First-principles data

Calculations on the N_i-N_i associate in monoclinic hafnium oxide [P21/c] (most stable configuration of each charge state) with HSE06 (remark: not checked against measurements) yield a defect relaxation volume for q = 0 of 11.4 Å3, a rate of change of formation energy with (001) in-plane biaxial tensile strain at charge 0 of -114 meV/% and a strain derivative of the defect formation energy under uniaxial tension along [100], charge state 0 of -39 meV/%.
Calculations on the reaction [C4H10O3Si]H* + MoCl5 → [C4H10O3Si]MoCl4* + HCl at a full inhibitor layer of butyltrihydroxysilane (bound by Si(nBu)(OH)3 → SiC4H11O3* + ½ H2; 5.6 per nm²) on clean TiN(100) surface (in-plane cell area 1.78 nm², pressure of the gas 10 Pa) with transition-state theory on r2SCAN+rVV10 (remark: not checked against measurements; from a constrained structure, not a true saddle; the adsorbed precursor is ionized, so this holds only at about one per cell; with estimated vibrations) yield a log10 A (s⁻¹), reaction from the adsorbed state, 400 °C of 10.8 and a log10 of the forward rate constant from the adsorbed state (s⁻¹) at 400 °C of -27.5.
With r²SCAN, we obtain for alumina (Al2O3) [R-3c] (corundum prototype, [10-11] tensile test, uniaxial stress state) an E_strain at tensile strain ε = 1% of 1.1 meV per atom, an E_strain at tensile strain ε = 2.5% of 6.6 meV per atom, an E_strain at tensile strain ε = 5% of 25.0 meV per atom, an E_strain at tensile strain ε = 7.5% of 52.8 meV per atom, an E_strain at tensile strain ε = 10% of 87.4 meV per atom and an E_strain at tensile strain ε = 12.5% of 126.2 meV per atom.
With optB88-vdW//r2SCAN+rVV10, we obtain for the reaction O-H* + Si2H6 → O-SiH3* + SiH4 on amorphous Si2N2O with 1.7 NH2, 3.4 OH and 3.4 NH per nm² (1.18 nm² cell) (remark: r2SCAN+rVV10 missed its lab check on barriers; its edge-sharing tetrahedra may be unusually reactive; one patch of a glass that a learned potential made; the slab has a lower form) an activation energy from the adsorbed state of 1.69 eV and an apparent barrier (transition state vs. separated reactants) of 1.12 eV.
Calculations on thermal ALD of NbSi2 on Si-terminated NbSi2(10-12) using Nb(CH3)3Cl2, SiH4 and H2 in sequence (doses: 10 Pa for 2 s then 100 Pa for 10 s then 100 Pa for 10 s, with 5 s purges) with a mean-field microkinetic model on r2SCAN+rVV10//rev-vdW-DF2 (worse than guessing on published processes) (remark: this model missed its lab check; the model has no sink for the precursor's carbon, so any that stays limits growth; some by-products' volatility is assumed; saturation is unsure, as dense layers rebuild the surface; no growth of NbSi2; that may be false, as this functional puts deposition too far uphill; not yet steady) yield a net Nb gain per ALD cycle at a substrate temperature of 100 °C of 0.00 atoms/nm² and a net Si gain per ALD cycle at a substrate temperature of 100 °C of 0.0073 atoms/nm².
Calculations on GeCl2(NH2)2(g) dissociating to GeCl2(NH2)(g) and NH2(g) with B2GP-PLYP-D3(BJ)//ωB97X-D3(BJ) (remark: not checked against measurements) yield a BDE at 0 K of 3.61 eV.
With RPBE ΔSCF on r2SCAN+rVV10 geometries, we obtain for a Cl atom (bonded to Al and 2 Ru of the surface) of reacted HfCl4 (split into Cl3Hf (on Al and Ru) and Cl (on Al and Ru)) on clean RuAl(110) surface (1.00 nm⁻² coverage) (remark: its lab check passed, but had no case like this; other products may be lower) a Cl 2p3/2 core-level binding energy (CLBE, Fermi-level reference, aligned to one measured peak) of 198.89 eV.
Calculations on a C atom (in C2H6Al; bonded to 3 H and Al; one of 2 alike) of reacted AlMe3 (split into C2H6Al (on O) and CH3 (on Si)) on amorphous SiO2 surface with Si-CH3 species at an areal density of 4.1 nm⁻² (0.69 nm⁻² coverage) with r2SCAN+rVV10 (remark: one small patch, and a learned potential made the glass; other products may be lower) yield a bond length d(C-H) of 1.09 Å, a bond length d(C-Al) of 1.94 Å and a height above the topmost non-hydrogen atom of the adsorbate-free surface of 1.8 Å.
Calculations on the F-loss channel forming SbOF2⁻ in DEA to gaseous SbOF3 with CCSD(T)//ωB97X-D3(BJ) (remark: not checked against measurements) yield a thermodynamic threshold (T = 0 K) of 0.04 eV.
With HSE06, we obtain for the fluorine-on-oxygen substitutional defect in amorphous indium-gallium-zinc oxide (In:Ga:Zn molar ratio of 1:3:2) (O site whose first shell was Ga (1.86, 1.87, 2.19 Å) and In (2.30 Å), electron chemical potential at the CBM, atomic chemical potentials set by ½F2 and ½O2) (remark: a learned potential made the glass; not checked against measurements; one site in one model; the ion has left its site, so it's more like an interstitial near a neutral vacancy) an E_f (q = -1) of 0.08 eV.
With r²SCAN, we obtain for a Ga atom (bonded to 5 O; to 4 O without the defect; 3.83 Å from the defect) at an O vacancy holding one H (charge +1; as H on metal; the missing O was bonded to 2 Ga and 1 Zn; nearest metals Ga at 1.8 Å, Zn at 2.0 Å, Ga at 2.5 Å, Zn at 3.1 Å and Ga at 3.3 Å) in a-GaZnO (Ga:Zn = 2:1) (remark: not checked against measurements; a learned potential made the glass; without the cell's charged background, about 0.2 eV higher per unit of positive charge; with the core hole its sign may differ) a Ga 1s binding energy shift in the initial-state approximation, relative to the Ga mean in the pristine film of -0.23 eV and an initial-state Ga 1s core-level binding energy shift relative to the same atom in the defect-free structure of -0.05 eV.
Calculations on a Ga atom (neighbours O at 1.79, 1.83 and 1.84 Å; nearest metal Ga at 2.88 Å; 1.75 Å from the defect) at an O vacancy (charge +1; the missing O was bonded to 2 Ga and 1 Zn; nearest metals Ga at 1.7 Å, Ga at 1.7 Å, Zn at 2.2 Å, Zn at 2.7 Å and Zn at 3.6 Å) in amorphous Ga-Zn oxide (Ga:Zn = 1:2) with r²SCAN (remark: a learned potential made the glass; this form is never the stable one in HSE06) yield an atomic s spin population ρs in the PAW sphere of 0.019 electrons, a p-orbital spin population in the atom's PAW sphere of 0.056 electrons and an atomic d spin population ρd within the PAW radius of 0.016 electrons.
With r2SCAN with HSE06 band edges, we obtain for interstitial Fe in wurtzite ZnO [P63mc] (remark: a lower state may be missing; less sure for a partly filled d or f shell; the host's gap may be too narrow) a transition level ε(+2/+1) measured from the VBM of 2.20 eV and a transition level ε(+2/+1) measured down from the CBM of 0.34 eV.
With LAK, we obtain for an N vacancy in a stack of monoclinic ZrO2(010) between TiN(001) electrodes with 5.5 more O per nm² (located in the electrode at a distance of 4.3 Å from interface #1, CN = 6 (Ti), areal concentration 9.2×10¹³ cm⁻²) (remark: one site in one model; not checked against measurements) a defect formation energy, EF set by the metal electrode, μ from the total energy of the N2 molecule of 3.06 eV.
Calculations on the reaction HfCp(NMe2)3 → Hf(C5H5)(NMe2)2* + NMe2* (HfCp(NMe2)3 = (cyclopentadienyl)tris(dimethylamido)hafnium) at a full inhibitor layer of 1-hexyne (bound by BuCCH → C6H9* + ½ H2; 6.3 per nm²), less one molecule per cell, on clean Ru(0001) surface (in-plane cell area 1.57 nm², pressure of the gas 10 Pa) with transition-state theory on optB88-vdW//r2SCAN+rVV10 (remark: not checked against measurements; a structure isn't fully relaxed; a surface atom is drawn up, over an unknown barrier; from a constrained structure, not a true saddle; with estimated vibrations) yield a log10 of the forward rate constant from the adsorbed state (s⁻¹) at 250 °C of -55.9.
Calculations on an In atom (neighbours O at 2.09, 2.18, 2.20, 2.22 and 2.23 Å; nearest metal Ga at 3.26 Å; 2.3 Å from the defect) at an O vacancy (charge +1; the missing O was bonded to 2 In and 1 Ga; nearest metals Ga at 1.9 Å, In at 2.2 Å, In at 2.3 Å, Zn at 2.9 Å and In at 3.7 Å) in amorphous phase of In-Ga-Zn-O with 1:2:1 cation stoichiometry with HSE06 on r2SCAN geometries (remark: not checked against measurements; a learned potential made the glass; this method's Ga and In couplings were 30 to 70% too small in two measured radicals; the isotropic part lacks core polarization; this form is never the stable one in HSE06) yield a Fermi contact term for ¹¹⁵In of 212 MHz, a smallest-magnitude principal value of the ¹¹⁵In hyperfine tensor of 200 MHz, a ¹¹⁵In hyperfine coupling tensor principal component (intermediate in magnitude) of 200 MHz and a ¹¹⁵In hyperfine coupling tensor principal component (largest in magnitude) of 234 MHz.
With PBE0-D3(BJ), we obtain for the gas-phase reaction Zn(C2H5)I → ZnHI + C2H4 (remark: not checked against measurements) a reaction enthalpy ΔrH at T = 298 K of 121.3 kJ/mol and a ΔrS(298 K, 1 bar) of 134 J/(mol K).
Calculations on a Si dangling bond (backed by three Si, a centre of the Pb family) near the interface of interface between SiO2 and Si(110) (0.9 Å into the Si from interface 1, total charge 0, reaction: Si• + HF → Si-F + H) with r2SCAN + transition-state theory with a kT/h prefactor (remark: one path at one site in one model; the released atom ends up bonded, not free; not checked against measurements) yield a log10 kf (kf in s⁻¹, ZPE-corrected) at 125 °C of 2.9, a log10 kf (kf in s⁻¹, ZPE-corrected) at 400 °C of 7.2, a log10 kr (s⁻¹, ZPE-corrected, T = 125 °C) of -1.5 and a log10 kr (s⁻¹, ZPE-corrected, T = 400 °C) of 4.6.
Calculations on bis(ethylcyclopentadienyl)ruthenium adsorbed on a full inhibitor layer of butanoic acid (bound by nPrCOOH + NH2* → C4H7O2* + NH3; 4.3 per nm²), less one molecule per cell, on amorphous Si3N4 with surface densities of 4.3 NH2 and 4.3 NH per nm² (simulation cell cross-section 1.16 nm²) with HSE06-D3(BJ)//r2SCAN+rVV10 (remark: not checked against measurements; one patch of a glass that a learned potential made; the slab has a lower form) yield a ΔE_ads for the molecularly adsorbed state (negative = stable) of -0.77 eV.
With r2SCAN with HSE06 band edges, we obtain for interstitial Pt in zinc-blende GeSi [F-43m] (in the growth that favours it most, with chemical potentials relative to the elements of -1.38 eV for Pt) (remark: a lower state may be missing; not checked against measurements) a defect formation energy at the valence band maximum (q = 0) of 2.83 eV and an E_form (EF at midgap) of 2.83 eV.
Calculations on Ti on Si's site at the coherent twin boundary on (111) in silicon (Si) [Fd-3m] (net charge 0 e) with r2SCAN (VASP) yield a defect relaxation volume away from the fault, in the bulk-like region of 9.3 Å3.
With transition-state theory on rev-vdW-DF2//r2SCAN+rVV10, we obtain for the reaction MoO2Cl2 → MoO2Cl* + Cl* at a full inhibitor layer of aniline (bound by aniline → C6H6N* + H*; 4.5 per nm²) on bare C54-phase TiSi2(001) (in-plane cell area 1.57 nm², pressure of the gas 10 Pa) (remark: not checked against measurements; from a constrained structure, not a true saddle; other bonds change too; the slab has a lower form; the top may be a constrained point on the way into the layer; with estimated vibrations) a log10(k_−1/s⁻¹) for the reverse step at 400 °C of 3.3.
Calculations on an In atom (neighbours O at 2.10, 2.11, 2.11, 2.14 and 2.21 Å; nearest metal Ga at 3.06 Å; 2.36 Å from the defect) at an O vacancy (charge +1; the missing O was bonded to 4 In; nearest metals In at 2.1 Å, In at 2.2 Å, In at 2.4 Å, In at 2.5 Å and Ga at 3.4 Å) in a-InGaO (In:Ga = 2:1) with HSE06 on r2SCAN geometries (remark: not checked against measurements; a learned potential made the glass; it may ionize in a larger cell; this method's Ga and In couplings were 30 to 70% too small in two measured radicals; the isotropic part lacks core polarization; this form is never the stable one in HSE06) yield a Fermi contact term for ¹¹⁵In of 464 MHz, a smallest-magnitude principal value of the ¹¹⁵In hyperfine tensor of 452 MHz, a ¹¹⁵In hyperfine coupling tensor principal component (intermediate in magnitude) of 454 MHz and a ¹¹⁵In hyperfine coupling tensor principal component (largest in magnitude) of 486 MHz.
Calculations on the aqueous oxidation of the Si-Si bond of Si(SiH3)(NH2)(OH)-SiH3 (a cluster model of silicon with nitrogen) by peracetic acid (reactants plus 3 explicit H2O, etchant conc. 1 M, multistep oxidative route) with ωB97M-V/SMD//B3LYP-D4 (remark: this method missed its lab check) yield a G_rel of the reactant complex (RC) at 25 °C, with the infinitely separated reactants set to zero of 23.8 kJ/mol, a first transition-state free energy referenced to the reactants at infinite separation (silicon–oxygen bond formation, 25 °C) of 42.3 kJ/mol, a relative Gibbs energy of the intermediate adduct (25 °C, separated reactants taken as zero) of -9.2 kJ/mol, a Gibbs energy of the second transition state relative to the separated reactants (2 Si-O bonds form, Si-Si breaks and O-O breaks, 25 °C) of 26.8 kJ/mol and a G(product complex) − G(separated reactants) at 25 °C of -551.5 kJ/mol.